Computed values

Compound  Symmetry  System  Method  Result
LiInGeSe4  I-4  -  PET-OMat-S (machine-learned potential)  min. optical phonon freq. at Γ (imag. as negative) 64.51 cm⁻¹
B6P5Sb  Cm  -  PET-OMAD-S (machine-learned potential)  min. optical phonon freq. at Γ (imag. as negative) 107.7 cm⁻¹
InYAl2N4  P3m1  -  MACE-MPA-0 (machine-learned potential)  min. optical phonon freq. at Γ (imag. as negative) 51.48 cm⁻¹
KTaF6  R-3m  -  PET-MAD-S 1.6 (machine-learned potential)  min. optical phonon freq. at Γ (imag. as negative) -110.1 cm⁻¹
WMo2SiN2  P4mm  -  PET-OMat-S (machine-learned potential)  min. optical phonon freq. at Γ (imag. as negative) -66.02 cm⁻¹
Al3PAs2  P-3m1  -  GFN1-xTB (tight binding)  min. optical phonon freq. at Γ (imag. as negative) 100.9 cm⁻¹
C12H16Cl4N2O6Pt  P-1  at 2 GPa  r2SCAN+D3(BJ)  min. optical phonon freq. at Γ (imag. as negative) 52.35 cm⁻¹
KHgSe  C2/m  -  MACE-MPA-0 (machine-learned potential)  min. optical phonon freq. at Γ (imag. as negative) 35.01 cm⁻¹
LuGaAl2O6  P4/mmm  -  SevenNet-l3i5 (machine-learned potential)  min. optical phonon freq. at Γ (imag. as negative) -348.6 cm⁻¹
Nb7Ni  Im-3m  -  GGA-PBEsol  min. optical phonon freq. at Γ (imag. as negative) 85.72 cm⁻¹
NpB12  Fm-3m  -  GGA-PBEsol  min. optical phonon freq. at Γ (imag. as negative) 240.8 cm⁻¹
Mn3FeCo4  P4/mmm  -  PET-OMat-S (machine-learned potential)  min. optical phonon freq. at Γ (imag. as negative) 108.1 cm⁻¹
Ca2MgS3  P-3m1  -  GGA-PBEsol  min. optical phonon freq. at Γ (imag. as negative) 128.5 cm⁻¹; mean high-frequency relative permittivity 5.366; isotropically averaged refractive index n(λ → ∞) 2.316; signed birefringence (nε − nω) 0.006
PtGeO  Pca21  -  MACE-MPA-0 (machine-learned potential)  min. optical phonon freq. at Γ (imag. as negative) 71.58 cm⁻¹
Ti5Mo6Cu  Immm  -  MACE-MPA-0 (machine-learned potential)  min. optical phonon freq. at Γ (imag. as negative) 50.88 cm⁻¹
C8H7NO2  P21  at 0.5 GPa  r2SCAN+D3(BJ)  min. optical phonon freq. at Γ (imag. as negative) 48.51 cm⁻¹